DFT results

Task: estimate the r²SCAN result for TiNbMo$_2$ (Fm-3m).
Answer: C11 291 GPa, C12 157 GPa and C44 26.6 GPa

Q: What does r2SCAN+rVV10 give for C$_6$H$_8$N$_{12}$Zn (P-1)?
A: The C44 is 7.1 GPa, the C55 is 11.9 GPa, the C66 is 5.6 GPa, the C14 is 0.2 GPa, the C15 is 0.2 GPa and the C16 is -1.8 GPa.

Task: estimate the r²SCAN result for HgCd(SCN)$_4$ (I-4).
Answer: C16 -0.2 GPa

Q: What does r2SCAN+rVV10 give for triclinic IrTe$_2$?
A: The C44 is 32.3 GPa, the C55 is 32.1 GPa, the C66 is 40.4 GPa, the C14 is -18.4 GPa, the C15 is -2.1 GPa and the C16 is -0.2 GPa.

Task: estimate the r²SCAN result for Y2RhIrAl (Imm2).
Answer: C44 17.2 GPa, C55 56.6 GPa and C66 33.3 GPa

Task: estimate the r²SCAN result for Sc$_2$ON (R-3m).
Answer: C11 398 GPa, C12 100 GPa, C13 107 GPa, C33 368 GPa, C44 145 GPa and C14 7.2 GPa

Task: estimate the r²SCAN result for SrMgAg$_2$Zn$_2$ (P-3m1).
Answer: C11 108 GPa, C12 49.6 GPa, C13 28.6 GPa, C33 70.5 GPa, C44 17.0 GPa and C14 3.0 GPa

Q: What does r2SCAN+rVV10 give for RbCl (Pm-3m)?
A: The C11 is 48.3 GPa, the C12 is 11.0 GPa and the C44 is 12.0 GPa.

Task: estimate the r2SCAN+rVV10 result for CH$_3$N$_4$NaO$_2$ (P2$_1$/c).
Answer: C44 28.6 GPa, C55 13.2 GPa, C66 7.4 GPa, C15 1.9 GPa, C25 5.7 GPa and C35 14.9 GPa

Q: What does r²SCAN give for La$_4$IrSn$_8$ (Pmm2)?
A: The C11 is 117 GPa, the C12 is 41.1 GPa, the C13 is 40.2 GPa, the C22 is 106 GPa, the C23 is 42.9 GPa and the C33 is 65.1 GPa.

Q: What does r²SCAN give for CaZrS$_3$ (Pnma)?
A: The C44 is 32.6 GPa, the C55 is 35.5 GPa and the C66 is 51.3 GPa.

Q: What does r2SCAN+rVV10 give for AsS$_5$F (P1)?
A: The C45 is -1.6 GPa, the C46 is -2.1 GPa and the C56 is 1.7 GPa.

Task: estimate the r²SCAN result for ScWB$_4$ (P6/mmm).
Answer: C11 605 GPa, C12 99.4 GPa, C13 133 GPa, C33 439 GPa and C44 225 GPa

Q: What does r²SCAN give for Ag$_4$Zn$_2$Al$_3$ (C2/m)?
A: The C11 is 180 GPa, the C12 is 70.4 GPa, the C13 is 75.3 GPa, the C22 is 130 GPa, the C23 is 67.1 GPa and the C33 is 160 GPa.

Q: What does r²SCAN give for Ca$_8$Mg$_2$Ag (C2/m)?
A: The C44 is 9.7 GPa, the C55 is 7.0 GPa, the C66 is 11.7 GPa, the C15 is -2.2 GPa, the C25 is 3.2 GPa and the C35 is -1.4 GPa.

Q: What does r²SCAN give for TbRh₂B₂C (I4/mmm)?
A: The C11 is 293 GPa, the C12 is 184 GPa, the C13 is 168 GPa, the C33 is 309 GPa, the C44 is 28.5 GPa and the C66 is 151 GPa.

Task: estimate the r²SCAN result for Ca$_2$Bi$_2$O$_7$ (Imma).
Answer: C44 73.4 GPa, C55 62.5 GPa and C66 74.4 GPa

Task: estimate the r²SCAN result for La$_2$Ni$_4$Ga$_5$ (Fmmm).
Answer: C11 168 GPa, C12 70.8 GPa, C13 87.0 GPa, C22 142 GPa, C23 83.1 GPa and C33 168 GPa

Task: estimate the r2SCAN+rVV10 result for Sr$_2$InS$_4$ (P-1).
Answer: C45 0.8 GPa, C46 0.1 GPa and C56 -1.4 GPa

Task: estimate the r²SCAN result for Co$_2$Al$_9$ (P2$_1$/c).
Answer: C44 93.7 GPa, C55 72.2 GPa, C66 77.8 GPa, C15 -17.5 GPa, C25 3.2 GPa and C35 -11.3 GPa

Task: estimate the r2SCAN+rVV10 result for C12H14BrCuN2 (P-1).
Answer: C24 -5.5 GPa, C25 -3.9 GPa, C26 5.6 GPa, C34 -3.9 GPa, C35 -7.8 GPa and C36 1.4 GPa

Task: estimate the r²SCAN result for Pd$_4$Pt$_2$Zn (C2/m).
Answer: C46 3.1 GPa

Q: What does r²SCAN give for NbSnBi (Fddd)?
A: The C44 is 62.2 GPa, the C55 is 73.3 GPa and the C66 is 60.4 GPa.

Task: estimate the r²SCAN result for LaMg9Al3 (C2/m).
Answer: C11 94.3 GPa, C12 25.4 GPa, C13 25.5 GPa, C22 93.4 GPa, C23 30.1 GPa and C33 92.8 GPa

Q: What does r²SCAN give for Ba$_2$Si$_3$O$_8$ (P2$_1$/c)?
A: The C44 is 36.1 GPa, the C55 is 35.6 GPa, the C66 is 37.3 GPa, the C15 is 7.2 GPa, the C25 is 1.5 GPa and the C35 is -2.9 GPa.

Task: estimate the r²SCAN result for HfZrBiP (P6$_3$mc).
Answer: C11 180 GPa, C12 72.6 GPa, C13 87.5 GPa, C33 196 GPa and C44 103 GPa

Q: What does r2SCAN+U give for Na3Fe2(PO4)3 (C2/c)?
A: The C44 is 59.2 GPa, the C55 is 46.3 GPa, the C66 is 61.9 GPa, the C15 is -2.0 GPa, the C25 is -2.6 GPa and the C35 is -1.5 GPa.

Q: What does r²SCAN give for ScAuAl$_4$Ge$_2$ (R-3m)?
A: The C11 is 173 GPa, the C12 is 71.4 GPa, the C13 is 47.2 GPa, the C33 is 162 GPa, the C44 is 52.3 GPa and the C14 is 10.0 GPa.

Task: estimate the r²SCAN result for Sr$_2$GaIrO$_6$ (P2$_1$/c).
Answer: C11 280 GPa, C12 118 GPa, C13 145 GPa, C22 285 GPa, C23 113 GPa and C33 276 GPa

Task: estimate the r²SCAN result for Sc3Co2Ni (P4/mmm).
Answer: C11 198 GPa, C12 64.3 GPa, C13 59.2 GPa, C33 194 GPa, C44 57.7 GPa and C66 64.1 GPa

Task: estimate the r2SCAN+rVV10 result for Ga$_4$Te$_3$ (Pnnm).
Answer: C11 87.5 GPa, C12 9.1 GPa, C13 15.3 GPa, C22 42.4 GPa, C23 35.8 GPa and C33 84.7 GPa

Task: estimate the r²SCAN result for Ta3NbCr8 (P3m1).
Answer: C11 380 GPa, C12 196 GPa, C13 187 GPa, C33 400 GPa, C44 70.1 GPa and C14 -0.2 GPa